Calculated properties

Formula	Symmetry	Case	Method	Remark	Surface energy γ [J/m^2]	measured
polar orthorhombic hafnium oxide	No. 29	(100) surface plane, 7.8 Å thin film	rVV10	doubtful: it includes the strain energy of another functional's geometry	1.6	-
WGe2 (tungsten digermanide)	No. 139	(110) surface plane, 7.0 Å thin film	LDA	doubtful: it includes the strain energy of another functional's geometry	2.0	-
TaNbO5	No. 31	(100) surface plane, 3.8 Å thin film	LDA	-	0.7	-
Y2BiO2	No. 139	(100) surface plane, 5.8 Å thin film	r2SCAN	-	1.1	-
MoGeSi	Cmmm	(100) surface, 9.3 Å film	PET-MAD-S 1.6 (machine-learned potential)	-	1.8	-
β-Si3N4	P63/m	(0001) surface, 5.9 Å film	non-SCC DFTB (tight binding)	-	1.6	Si3N4 (phase not stated): mean surface energy 1.8 J/m² (clean powder)
ordered Cd0.5Zn0.5O	No. 160	(11-20) surface plane, 10.1 Å thin film	PBEsol	-	0.7	-
zinc-blende ZnS	F-43m	(110) surface, 5.8 Å film	r2SCAN	doubtful: it includes the strain energy of another functional's geometry	0.6	-
ZrNbN2	P-6m2	(11-20) surface, 9.2 Å film	r2SCAN	-	2.5	-
orthorhombic PdSn	-	(010) surface plane, 3.9 Å thin film	PBE	doubtful: it includes the strain energy of another functional's geometry	0.9	-
VTaC2	No. 123	(110) surface plane, 8.7 Å thin film	PBE	-	1.3	-
Cd2Hg2S3Se	No. 156	(11-20) surface plane, 4.3 Å thin film	PBEsol	doubtful: it includes the strain energy of another functional's geometry	0.3	-
TaTe4 (tantalum tetratelluride)	No. 124	(110) surface plane, 18.4 Å thin film	r2SCAN	doubtful: it includes the strain energy of another functional's geometry	0.2	-
TiSi (titanium monosilicide)	No. 65	(010) surface plane, 12.3 Å thin film	MACE-MPA-0 (machine-learned potential)	-	1.2	-
wurtzite MgSe	P63mc	(11-20) surface, 4.2 Å film	PW91	-	0.4	-
ZnBi	No. 61	(010) surface plane, 7.9 Å thin film	revPBE+D3(BJ)	doubtful: it includes the strain energy of another functional's geometry	0.4	-
Hf5NbC6	C2/m	(010) surface, 14.7 Å film	PET-MAD-S 1.6 (machine-learned potential)	-	3.7	-
ordered Hf0.8Zr0.2N	No. 71	(010) surface plane, 6.8 Å thin film	r2SCAN	doubtful: it includes the strain energy of another functional's geometry	1.7	-
TiNbO4	I-4m2	(100) surface, 7.8 Å film	PBE+U	doubtful: it includes the strain energy of another functional's geometry	0.6	-
rhombohedral lithium niobate	No. 161	(11-20) surface plane, 10.1 Å thin film	PBE	doubtful: it includes the strain energy of another functional's geometry	0.9	-
CdPbO2	P21/m	(010) surface, 4.0 Å film	MACE-MPA-0 (machine-learned potential)	-	0.4	-
Cd2SnO4	Pbam	(010) surface, 5.0 Å film	PET-MAD-S 1.6 (machine-learned potential)	-	1.1	-
ordered Hf0.5Ti0.5Si2	No. 38	(010) surface plane, 5.4 Å thin film	r2SCAN	doubtful: it includes the strain energy of another functional's geometry	2.1	-
K (potassium)	No. 229	(111) surface plane, 21.2 Å thin film	revPBE	-	0.2	K (bcc, Im-3m): mean surface energy 0.149 J/m²
ZnHgTe2	R3m	(11-20) surface, 4.5 Å film	r2SCAN+rVV10	doubtful: it includes the strain energy of another functional's geometry	0.3	-
HfCoNiSi2	No. 119	(100) surface plane, 3.7 Å thin film	PBEsol	doubtful: the cells may differ in a second way, such as a distortion that only some of them made, so their differences needn't come from the stated change	2.4	-
C54-titanium disilicide	-	(001) surface plane, 4.3 Å thin film	PBEsol	-	2.1	-
CdO (cadmium oxide)	No. 225	(001) surface plane, 18.8 Å thin film	PBEsol	-	0.7	CdO (Fm-3m): mean surface energy 0.5 J/m² (rough surface enthalpy from heat of dissolution of powder, heat of solution calorimetry)
Li2CaSi	No. 123	(110) surface plane, 5.0 Å thin film	PBE	-	0.4	-
In2GaSb3	No. 44	(010) surface plane, 6.9 Å thin film	PW91	-	0.4	-
NiCu	No. 187	(11-20) surface plane, 3.7 Å thin film	PBEsol	-	2.3	-
CsCl-type ruthenium monosilicide	-	(110) surface plane, 16.5 Å thin film	PBEsol	-	1.9	-